Simulation summary

r2SCAN+rVV10 with HSE06 band edges gives Se-site Si (Si<sub>Se</sub>) in monoclinic As<sub>2</sub>Se<sub>3</sub> (on the 4e site with 2 As neighbours at a mean 2.43 Å) (remark: a charge may not be stable) a transition level ε(-/2-) measured from the VBM of 1.15 eV and a transition level ε(-/2-) measured down from the CBM of 0.85 eV. rev-vdW-DF2 predicts that an ordered monolayer of the phosphonic acid C18H39O3P (R-PO(OH)2 → RPO3H* + H*, R = octadecyl, H* on a surface anion) on bare (001)-oriented monoclinic HfO<sub>2</sub> surface (3.79 molecules per nm², 1 per cell) has a count of tail torsion angles in the gauche state of 0 per cell, an average number of bonds formed with the substrate of 3 per molecule and an avg. bond length, adsorbate O to substrate Hf of 2.29 angstrom. rev-vdW-DF2 gives TiF4 adsorbed on bare Rh(111) (coverage 1.01 per nm², intact) a closest bonding distance of adsorbate Ti to surface Rh of 2.45 angstrom. r2SCAN+rVV10 predicts that the reaction La(CH3)* + 2 Cl* → La vacancy + LaCl2(CH3)(g) at a top La atom (originally bonded to 8 Cl) on (10-10) surface of LaCl<sub>3</sub> (1.96 nm² cell) (remark: not checked against measurements) has an energy change on desorption of the etch product of 4.73 eV. transition-state theory on ωB97M-V//r2SCAN+rVV10 predicts that the reaction [C2H2N3]* + Ru(tmm)(CO)3 → [C2H2N3]Ru(tmm)(CO)2* + CO (Ru(tmm)(CO)3 = tricarbonyl(trimethylenemethane)ruthenium) at a full inhibitor layer of 1,2,4-triazole (bound by triazole + OH* → C2H2N3* + H2O; 3.4 per nm²), less one molecule per cell, on a-SiO<sub>2</sub> with a surface OH coverage of 4.1 per nm² (1.45 nm² cell, gas at 10 Pa) (remark: not checked against measurements; from a constrained structure, not a true saddle; one patch of a glass that a learned potential made; the slab has a lower form; with estimated vibrations) has an Arrhenius activation energy of the reaction from the adsorbed state at 250 °C of 2.02 eV, a log k (base 10, k in s⁻¹) for the surface reaction from the adsorbed state at 250 °C of -6.7, a log10(k<sub>rev</sub>/s⁻¹) at 250 °C of 1.2 and a log10 γ (γ = reaction probability per collision) at 250 °C of -18.6. HSE06 on r2SCAN geometries predicts that an O atom (bonded to 1 In, 1 Ga and 1 Zn; 3.49 Å from the defect) at an O vacancy (charge 0; the missing O was bonded to 2 In and 1 Ga; nearest metals In at 1.9 Å, In at 2.0 Å, Ga at 2.9 Å, Zn at 3.9 Å and Zn at 4.0 Å) in InGaZnO<sub>4</sub> in a low-density amorphous state at 5.53 g/cm³ (remark: such values missed their lab check; a learned potential made the glass) has a ¹⁷O NMR quadrupolar coupling parameter C_Q of 5.53 MHz. LDA predicts that anatase (TiO<sub>2</sub>)_8 containing 1 substitutional Ce at Ti positions (stress-free, space group Cmm2, the ideal anatase cell's axes a ≤ b, single domain at 0 K and fixed strain) (remark: the same calculation in r2SCAN+rVV10 missed its lab check; a very soft mode makes the permittivity uncertain along one axis; functionals give different space groups; the cell is polar, so this may be a frozen ferroelectric's response) has a mean static relative permittivity of 62.7, a static relative permittivity along the a axis of 93.2, a static ε<sub>r</sub> along b of 70.3 and a static permittivity ε<sub>c</sub> of 24.5. transition-state theory on r2SCAN+rVV10 gives the reaction O-H* + butanal → O-(butanal·H)* on TiN(111) with θ(O) = 1 at the next N sites and θ(H) = 1/3 on top of the O (0.93 nm² cell, gas at 10 Pa) (remark: this method missed its lab check on sticking probabilities) an Arrhenius activation energy of the reaction from the adsorbed state at 250 °C of 0.34 eV, a lg(A/s⁻¹) for the forward reaction of the adsorbed reactant, T = 250 °C of 11.6, a log k (base 10, k in s⁻¹) for the surface reaction from the adsorbed state at 250 °C of 8.3, a log10(k<sub>rev</sub>/s⁻¹) at 250 °C of 9.8 and a log₁₀ of the forward reaction rate per surface site (s⁻¹) at 250 °C, back reaction ignored of 2.0. PBEsol + Boltzmann transport with a constant relaxation time predicts that Re3As7 (space group Im-3m) (r2SCAN structure) (remark: the same calculation in r2SCAN missed its lab check on Hall coefficients for a constant mean free path; the mean Hall coefficient's sign depends on the scattering that is assumed) has an ordinary Hall coefficient for ω<sub>cτ</sub> ≪ 1 at 295 K (R<sub>H</sub> < 0 for electrons) of -10.0 ×10⁻¹⁰ m³/C. PBE0-D3(BJ) on r2SCAN+rVV10 geometries predicts that one Ne atom in amorphous Si<sub>28</sub>B<sub>6</sub>P<sub>4</sub>O<sub>75</sub> (BPSG, 3 B : 2 P : 14 Si) (remark: not checked against measurements; the glass is a bond-switching model) has a solution energy at the most stable site (relative to the free gas, negative if bound, median of 5 cells) of -0.08 eV. r2SCAN gives the Al self-interstitial (Al<sub>i</sub>) in wurtzite AlN (charge +3, atom: Al with 5 N at 1.82 to 2.15 Å and 5 Al at 2.39 to 2.50 Å, part of the defect) a net Bader charge on Al in the ground state of 2.39 e and a Bader charge difference Δq of Al (defective minus pristine crystal) of -0.01 e. HSE06 gives P on Ti's site in rutile TiO2 (space group P42/mnm) (remark: this method missed its lab check on levels) an emission FWHM at 300 K for hole capture in charge state 0 of 0.67 eV. ωB97M-V/SMD//B3LYP-D4 gives the aqueous cleavage of the B-O bond of B(OH)2-OB(OH)2 (a cluster model of B2O3) by F⁻ (3 further explicit waters, etchant at 1 mol/L, associative path) (remark: this method missed its lab check) a free energy of the pre-reaction complex with respect to the isolated reactants at 25 °C of 12.7 kJ mol⁻¹, a Gibbs free energy of the first transition state (B-F bond formation) relative to the separated reactants at 25 °C of 30.4 kJ mol⁻¹, a free energy of the adduct intermediate relative to the isolated reactants at 25 °C of 5.4 kJ mol⁻¹, a free energy of the second transition state (B–O bond breaking) relative to the isolated reactants at 25 °C of 67.7 kJ mol⁻¹ and a ΔG<sub>PC</sub> relative to isolated reactants (T = 25 °C) of 5.5 kJ mol⁻¹. optB88-vdW//rev-vdW-DF2 gives the reaction RuCl2(CO)3* + B* → RuCl(CO)3* + BCl* on Ru(0001) (remark: the same calculation in rev-vdW-DF2 missed its lab check) an activation energy E<sub>a</sub> (reference: reactants adsorbed separately) of 0.74 eV. rev-vdW-DF2 predicts that the band of the Si-H stretch of SiH bonded to three Si (2 modes per cell) at the reacting site before the step Si-H* + HfI4 → Si-HfI3* + HI on dimerized Si(100) slab (2×1 reconstruction, one terminal H per dimer atom) (1.2 nm² cell) has an avg. bond length (stretching bonds) of 1.505 angstrom. PBEsol + Boltzmann transport with electron-phonon scattering predicts that silver subfluoride (Ag<sub>2</sub>F) (space group P-3m1) (remark: the same calculation in r2SCAN missed its lab check) has an electrical resistivity due to phonon scattering at 295 K, current along a of 9.87 μΩ cm, a ρ<sub>ph</sub> along the c axis at 295 K of 52.1 μΩ cm, a phonon-limited electrical resistivity at 295 K from the direction-averaged conductivity of 13.5 μΩ cm and an EMFP at 295 K (ρλ product / phonon-limited resistivity) of 15.9 nm. r2SCAN gives t-phase HfO<sub>2</sub> (space group P42/nmc) with 6.25 cation% Si (clamped to the polar phase's (001) plane at -3% biaxial strain, in its own lowest orientation, one quasi-random Hf30Si2O64 cell) (remark: not checked against measurements; the tetragonal cell is distorted, and is tetragonal only on average) an ε<sub>∞</sub> (mean) of 4.58. PBEsol (partly with r2SCAN force constants) + T-matrix and Boltzmann transport gives C-site vanadium in 3C-SiC (charge +3, V relaxed off the site, like an interstitial beside a vacancy, no free-carrier scattering, 1e20 defects/cm³) (remark: the same calculation in r2SCAN missed its lab check on dopants that give free carriers) an average phonon-defect scattering rate at 2 THz due to the mass difference only of 0.16 ns⁻¹, an average phonon-defect scattering rate at 3 THz due to the mass difference only of 0.99 ns⁻¹, an average phonon-defect scattering rate at 4 THz due to the mass difference only of 4.2 ns⁻¹, an average phonon-defect scattering rate at 6 THz due to the mass difference only of 55 ns⁻¹, an average phonon-defect scattering rate at 8 THz due to the mass difference only of 89 ns⁻¹ and an average phonon-defect scattering rate at 12 THz due to the mass difference only of 42 ns⁻¹. r2SCAN+rVV10//rev-vdW-DF2 gives SiH<sub>2</sub>Cl<sub>2</sub>* -> SiH<sub>2</sub>Cl* + Cl* on IrSi(011) with Si termination, in the b < a < c setting (remark: not checked against measurements) a reaction energy with each species adsorbed separately of -2.05 eV. transition-state theory on r2SCAN+rVV10 predicts that the reaction N-H* + N-HfCl3* → (N)2HfCl2* + HCl (later ligand exchange; following N-H* + HfCl4 → N-HfCl3* + HCl; the grafted Hf is bonded to one N and three NH2 of the surface) on β-Si<sub>3</sub>N<sub>4</sub>(0001) surface with 6.0 NH<sub>2</sub>/nm² and 6.0 NH/nm² (1.50 nm² cell) (remark: this method missed its lab check on barriers; the products lie above the transition state) has a decadic logarithm of the kinetic constant for passing over the barrier, k in s⁻¹, at 100 °C of -0.9, a decadic logarithm of the kinetic constant for passing over the barrier, k in s⁻¹, at 200 °C of 2.3, a decadic logarithm of the kinetic constant for passing over the barrier, k in s⁻¹, at 300 °C of 4.4 and a decadic logarithm of the kinetic constant for passing over the barrier, k in s⁻¹, at 400 °C of 5.9. r2SCAN+rVV10 predicts that one H2O molecule in porous OSG (SiCOH) network of composition Si<sub>27</sub>C<sub>18</sub>O<sub>45</sub>H<sub>54</sub> with three Si atoms for every two methyl groups (at one cell's lowest site, centred 2.77 Å from the nearest atom of the undisturbed glass, closest contact H to O 2.15 Å, at rest) (remark: the glass is a bond-switching model) has a q<sub>Bader</sub>(molecule) of -0.02 e, a maximum bond length in the molecule of 0.969 angstrom, a maximum atomic displacement of the glass of 0.24 angstrom and a distortion energy of the glass matrix of 0.03 eV. r2SCAN+rVV10//rev-vdW-DF2 gives the reaction SiClI2* → SiI2* + Cl* on Si-terminated ZrSi2(021) (axes c < a < b) (remark: the same calculation in rev-vdW-DF2 missed its lab check; the saddle has no imaginary mode on a rigid slab; the surface itself rearranges; the saddle is mainly another motion than the bond's breaking) a reaction barrier measured from the adsorbed reactant of 0.49 eV. ωB97M-V/SMD//B3LYP-D4 with no outer waters gives the aqueous conversion of [Zn(C2H3N4)(H2O)5]⁺ (octahedral, singlet, ligand bound by 1 ring N) to [Zn(C2H4N4)(OH)(H2O)3]⁺ (trigonal bipyramidal, singlet, ligand bound by 1 ring N, protonated at ring N) (balanced by liquid water; ligand, in any protonation state: 3-amino-1,2,4-triazole) (remark: not checked against measurements) a Gibbs energy change under standard-state conditions at 25 °C of -8.3 kJ mol⁻¹. r2SCAN gives an O atom (bonded to 1 In, 1 Ga and 1 Zn; 3.79 Å from the defect) at interstitial H (charge -1; as a hydroxyl; nearest metals In at 2.4 Å, Zn at 2.5 Å, In at 2.5 Å, In at 2.8 Å and In at 2.9 Å) in a-InGaZnO (In:Ga:Zn = 4:1:1) (remark: such values missed their lab check; a learned potential made the glass; metals trap two of the electrons, and in HSE06 such forms are almost never as stable as charge +1; includes a lasting rearrangement of the glass) a ¹⁷O NMR quadrupolar coupling parameter C_Q of 4.33 MHz and an electric field gradient asymmetry parameter of 0.49.